Calculated properties

Formula & Space group & System & Functional & Remark & Result \\
\hline
Ga2SnTe & I-42d & +3% uniaxial strain along [100], other dimensions held & vdW-DF2 & - & strain energy per atom 3.654 meV atom⁻¹; applied uniaxial stress (σ > 0 for tension) 1.151 GPa \\
ilmenite-type MgGeO3 & - & -1% uniaxial strain along [1-100] & PET-OMAD-S (machine-learned potential) & - & strain energy per atom 0.866 meV atom⁻¹; applied uniaxial stress (σ > 0 for tension) -2.834 GPa \\
NaHSe & P21/m & +2.25% shear strain between [001] and [010] & PBEsol & - & strain energy per atom 0.149 meV atom⁻¹; τ 0.116 GPa \\
AgSbSe & Pnma & -1.6% uniaxial strain along [001] & PBEsol & - & strain energy per atom 0.558 meV atom⁻¹; applied uniaxial stress (σ > 0 for tension) -0.379 GPa \\
IrPtGe2Si2 & R-3m & +1.2% biaxial strain in the (0001) plane & MACE-MPA-0 (machine-learned potential) & - & strain energy per atom 2.379 meV atom⁻¹; average in-plane stress (tensile positive) 1.889 GPa \\
orthorhombic CdP2 & - & +1% biaxial strain in the (100) plane & PET-MAD-S 1.6 (machine-learned potential) & - & strain energy per atom 1.322 meV atom⁻¹; average in-plane stress (tensile positive) 0.874 GPa \\
Al3CuCo3 & R3m & +3% uniaxial strain along [0001] & EAM (force field) & doubtful: it relaxed to a cell whose proportions differ from the given one's by over 8% & strain energy per atom 4.712 meV atom⁻¹; applied uniaxial stress (σ > 0 for tension) 3.566 GPa \\
Ta5CoRu5Pt & Imm2 & +2.25% shear strain between [010] and [001] & PET-MAD-S 1.6 (machine-learned potential) & - & strain energy per atom 2.445 meV atom⁻¹; τ 2.249 GPa \\
FePt5 & C2/m & +2% biaxial strain in the (100) plane & PET-OMat-S (machine-learned potential) & - & strain energy per atom 7.921 meV atom⁻¹; average in-plane stress (tensile positive) 3.994 GPa \\
AlB2-type VB2 & - & -2.4% biaxial strain in the (0001) plane, other dimensions held & PET-OMat-S (machine-learned potential) & - & strain energy per atom 22.84 meV atom⁻¹; average in-plane stress (tensile positive) -20.44 GPa \\
InRuO4 & P21/c & +3% biaxial strain in the (001) plane, other dimensions held & PET-OMat-S (machine-learned potential) & - & strain energy per atom 22.81 meV atom⁻¹; average in-plane stress (tensile positive) 9.261 GPa \\
AgAuS4 & P2/c & +3% biaxial strain in the (001) plane, other dimensions held & r2SCAN & doubtful: two programs disagree under PBEsol & strain energy per atom 9.830 meV atom⁻¹ \\
ordered Hf0.5Zr0.5O2 & I41/a & -1% biaxial strain in the (001) plane & r2SCAN & - & strain energy per atom 4.599 meV atom⁻¹; average in-plane stress (tensile positive) -6.244 GPa \\
Ga3In3P2As4 & P3m1 & +1.6% biaxial strain in the (11-20) plane & PBEsol & - & strain energy per atom 4.524 meV atom⁻¹; average in-plane stress (tensile positive) 1.971 GPa \\
PtBiSe & Pmn21 & +0.75% shear strain between [001] and [100] & PET-MAD-S 1.6 (machine-learned potential) & - & strain energy per atom 0.098 meV atom⁻¹; τ 0.185 GPa \\
V2Re7 & P-3m1 & -0.8% biaxial strain in the (0001) plane & PET-OMAD-S (machine-learned potential) & - & strain energy per atom 2.916 meV atom⁻¹; average in-plane stress (tensile positive) -4.127 GPa \\
SnZnP14 & Pnma & +3% uniaxial strain along [010] & PBEsol & - & strain energy per atom 7.725 meV atom⁻¹; applied uniaxial stress (σ > 0 for tension) 4.303 GPa \\
NiPdAuZn3 & I4/mmm & +1.5% biaxial strain in the (110) plane & PET-OMAD-S (machine-learned potential) & - & strain energy per atom 3.729 meV atom⁻¹; average in-plane stress (tensile positive) 3.034 GPa \\
CaLa2RhO6 & R-3 & -2.25% biaxial strain in the (0001) plane & PET-OMat-S (machine-learned potential) & - & strain energy per atom 10.64 meV atom⁻¹; average in-plane stress (tensile positive) -5.462 GPa \\
AlRhRuTi & F-43m & +1.2% biaxial strain in the (110) plane & MS0 & - & strain energy per atom 5.143 meV atom⁻¹; average in-plane stress (tensile positive) 5.229 GPa \\
ordered WSe1.25Te0.75 & P3m1 & -1% biaxial strain in the (0001) plane & PET-OMat-S+D3(BJ) (machine-learned potential) & - & strain energy per atom 2.664 meV atom⁻¹; average in-plane stress (tensile positive) -2.026 GPa \\
C40 TaSi2 & P6422 & -0.75% biaxial strain in the (0001) plane & CHGNet 0.3.0 (machine-learned potential) & - & strain energy per atom 1.490 meV atom⁻¹; average in-plane stress (tensile positive) -2.013 GPa \\
high cristobalite (SiO2) & - & +3% uniaxial strain along [111] & MACE-MPA-0 (machine-learned potential) & - & strain energy per atom 10.11 meV atom⁻¹; applied uniaxial stress (σ > 0 for tension) 6.315 GPa \\
Cu2GeSTe2 & Imm2 & +0.75% shear strain between [100] and [010] & PET-OMat-S (machine-learned potential) & - & strain energy per atom 0.109 meV atom⁻¹; τ 0.133 GPa \\
AlAgMg2Te4 & I-42m & -1.5% biaxial strain in the (100) plane & PET-OMAD-S (machine-learned potential) & - & strain energy per atom 1.849 meV atom⁻¹; average in-plane stress (tensile positive) -0.637 GPa \\
vysotskite (PdS) & P42/m & +2.4% uniaxial strain along [100] & BEEF-vdW & - & strain energy per atom 2.804 meV atom⁻¹; applied uniaxial stress (σ > 0 for tension) 2.158 GPa \\
TaAs2 & C2/m & +0.75% shear strain between [010] and [001] & WC & - & strain energy per atom 0.326 meV atom⁻¹; τ 0.794 GPa \\
arsenopyrite-type RhSb2 & - & -2.4% uniaxial strain along [100] & N12 & - & strain energy per atom 5.021 meV atom⁻¹; applied uniaxial stress (σ > 0 for tension) -2.824 GPa \\
ordered Zr0.5Hf0.5SeTe & P2/m & +1.5% uniaxial strain along [100] & r2SCAN+rVV10 & - & strain energy per atom 0.583 meV atom⁻¹; applied uniaxial stress (σ > 0 for tension) 0.438 GPa \\
ordered Cd0.4Hg0.4Zn0.2Se & I-4m2 & +1% uniaxial strain along [001] & PBEsol & - & strain energy per atom 0.189 meV atom⁻¹; applied uniaxial stress (σ > 0 for tension) 0.273 GPa \\
Co3MoSi4 & R3 & -0.5% biaxial strain in the (0001) plane & PET-OMat-S (machine-learned potential) & - & strain energy per atom 0.567 meV atom⁻¹; average in-plane stress (tensile positive) -1.496 GPa \\
stannite SnCdCu2Te4 & - & +3% uniaxial strain along [110] & vdW-DF2 & - & strain energy per atom 3.603 meV atom⁻¹; applied uniaxial stress (σ > 0 for tension) 1.118 GPa \\